Simulation summary

Crystal  Space group  Functional  Result
La3Cu5  R-3m  DFT (r2SCAN)  volumetric mass density 6.88 g/cc; signed distance to the hull of all other phases (positive above) 8 meV/atom; cohesive energy of the solid 4.09 eV atom⁻¹; total DOS at the Fermi energy 0.66 per eV per atom
NdCu4P2  Pnnm, no. 58  DFT (LDA)  volumetric mass density 7.86 g/cc; total DOS at the Fermi energy 0.18 per eV per atom
Hg2Ta2O7  Fd-3m  DFT (r2SCAN)  volumetric mass density 10.09 g/cc; signed distance to the hull of all other phases (positive above) -23 meV/atom; cohesive energy of the solid 5.49 eV atom⁻¹
Tb3H5Se2  P63/mmc, no. 194  DFT (r2SCAN)  volumetric mass density 7.64 g/cc; signed distance to the hull of all other phases (positive above) -4 meV/atom
BaAsO3  P21/c, no. 14  DFT (r2SCAN)  volumetric mass density 4.50 g/cc; signed distance to the hull of all other phases (positive above) 183 meV/atom; cohesive energy of the solid 4.83 eV atom⁻¹
TlPb3HfNb3O13  R3, no. 146  DFT (r2SCAN)  volumetric mass density 8.03 g/cc; cohesive energy of the solid 5.98 eV atom⁻¹
Y3NiSi3  Imm2, no. 44  DFT (r2SCAN)  volumetric mass density 4.77 g/cc; signed distance to the hull of all other phases (positive above) 52 meV/atom; cohesive energy of the solid 5.28 eV atom⁻¹; total DOS at the Fermi energy 0.53 per eV per atom
BiNb2O6  Pmc21, no. 26  DFT (r2SCAN)  volumetric mass density 6.59 g/cc; cohesive energy of the solid 5.98 eV atom⁻¹; total DOS at the Fermi energy 0.20 per eV per atom
Sc3NiPt2  P-3m1, no. 164  DFT (r2SCAN)  volumetric mass density 9.46 g/cc; signed distance to the hull of all other phases (positive above) 1 meV/atom; cohesive energy of the solid 5.73 eV atom⁻¹; total DOS at the Fermi energy 0.59 per eV per atom
CuBe2  Fd-3m, no. 227  DFT (r2SCAN)  volumetric mass density 5.11 g/cc; signed distance to the hull of all other phases (positive above) -32 meV/atom; cohesive energy of the solid 3.98 eV atom⁻¹; total DOS at the Fermi energy 0.14 per eV per atom
PrRu2B2  Fddd  DFT (r2SCAN)  volumetric mass density 8.11 g/cc; signed distance to the hull of all other phases (positive above) -72 meV/atom; total DOS at the Fermi energy 0.40 per eV per atom
RhIrGa2  P4/mmm  DFT (r2SCAN)  volumetric mass density 13.15 g/cc; signed distance to the hull of all other phases (positive above) 4 meV/atom; cohesive energy of the solid 5.12 eV atom⁻¹; total DOS at the Fermi energy 0.43 per eV per atom